DFT results

Task: estimate the HSE06 on r2SCAN geometries result for a hydroxyl's O at interstitial H (charge -1; with two electrons trapped on metals) in In-Ga-Zn oxide (amorphous, 1:3:6 metal atomic ratio) (remark: such values missed their lab check; a learned potential made the glass; some sites may ionize in a larger cell; some sites include a lasting rearrangement of the glass; most sites are probably less stable than at charge +1).
Answer: ¹⁷O NMR quadrupolar coupling magnitude abs(C_Q), averaged over 32 sites 5.47 MHz, smallest absolute ¹⁷O NQCC (C_Q) of 32 oxygen sites 3.64 MHz, maximum magnitude of the ¹⁷O quadrupolar coupling constant C_Q over 32 sites 7.58 MHz, spread (1 s.d.) in the absolute value of the nuclear quadrupole coupling constant C_Q of ¹⁷O among 32 sites 0.95 MHz, mean abs(C_Q) of ¹⁷O bonded to 1 Ga and 1 Zn (7 sites) 6.06 MHz and mean abs(C_Q) of ¹⁷O bonded to 1 Ga and 2 Zn (9 sites) 5.10 MHz

Q: What does r2SCAN+rVV10 give for the reaction H* + H* → H2(g) (recombinative desorption) at two bonded surface atoms (Ga-H and As-H) on (110)-oriented GaAs with an otherwise clean surface and −1.5% in-plane biaxial strain (slab model with a 1.31 nm² lateral cell)?
A: The net charge of the reacting As atom from Bader analysis of the transition state is -0.55 e and the net charge of the reacting Ga atom from Bader analysis of the transition state is 0.80 e.

Q: What does RPBE//rev-vdW-DF2 give for MoF5_ads + Si_ads → MoF4_ads + SiF_ads on the tetragonal MoSi2(110) surface terminated by both Mo and Si (remark: this method puts whole depositions too far uphill)?
A: The reaction energy for separately adsorbed reactants and products is -0.86 eV.

Task: estimate the HSE06-D3(BJ)//r2SCAN+rVV10 result for the reaction O-H* + GaMe3 → O-GaMe2* + CH4 (first ligand exchange) on hydroxylated wurtzite ZnO(10-10), with 3.0 terminal OH, 3.0 bridging OH and 3.0 H2O per nm² (1.34 nm² cell) (remark: r2SCAN+rVV10 missed its lab check on barriers).
Answer: E_a from the adsorbed state 0.76 eV, energy of the transition state above the separated reactants -0.23 eV, activation energy of the reverse reaction starting from the adsorbed products 2.07 eV and overall reaction barrier, maximum energy rise from any state to a subsequent state, including product desorption 0.76 eV

Q: What does DFT (r2SCAN) give for the O atom (of those within 4 Å) whose 1s level changes most at an O vacancy (charge +2) in amorphous gallium-zinc oxide (5:1 Ga:Zn) (remark: such values missed their lab check; a learned potential made the glass; some sites include a lasting rearrangement of the glass)?
A: The mean abs(C_Q) of ¹⁷O bonded to 3 Ga and 1 Zn (5 sites) is 3.08 MHz.

Task: estimate the DFT (r2SCAN) result for a H interstitial in zinc telluride (ZnTe) (charge +1, C3v symmetry, local vibrational mode: the highest of 2, mainly a stretch of Te-H) (remark: the neighbours' giving way would lower it by roughly 1%).
Answer: single-mode anharmonic fundamental ν_01 1876 1/cm, anharmonic wavenumber of the first overtone 3712 1/cm, anharmonic v = 0 → 1 transition wavenumber on deuteration (H → D) 1342 1/cm, anharmonicity-corrected H/D isotopic wavenumber ratio 1.398 and relative anharmonic correction to the harmonic frequency -3.3 %

Q: What does DD-PBE0 on HSE06 geometries give for a defect pair of an Al atom occupying an In lattice site and a Mo atom occupying an In lattice site in bixbyite In2O3 (Ia-3) (charge +2, spin 1/2, on the In site with 6 O at a mean 2.18 Å and the In site with 6 O at a mean 2.19 Å, about C1 symmetry, nucleus: In with 6 O at 2.11 to 2.27 Å, 3.34 Å from the atom with the most spin)?
A: The C_Q(¹¹⁵In) is 136 MHz and the N↑ − N↓ in the atom's Voronoi cell is 0.010 electrons.

Task: estimate the transition-state theory with Eckart tunneling on PW6B95-D3(BJ)//ωB97X-D3(BJ) result for the homogeneous gas-phase protolytic reaction between Nb(CH3)3Cl2 and HCOOH producing Nb(HCOO)(CH3)3Cl and HCl (remark: the same calculation in ωB97M-V missed its lab check on rates).
Answer: log₁₀ of the second-order rate constant (cm³ molecule⁻¹ s⁻¹) in the infinite-pressure limit at 100 °C -16.9, log₁₀ of the second-order rate constant (cm³ molecule⁻¹ s⁻¹) in the infinite-pressure limit at 200 °C -16.5, log₁₀ of the second-order rate constant (cm³ molecule⁻¹ s⁻¹) in the infinite-pressure limit at 300 °C -16.2 and log₁₀ of the second-order rate constant (cm³ molecule⁻¹ s⁻¹) in the infinite-pressure limit at 400 °C -15.9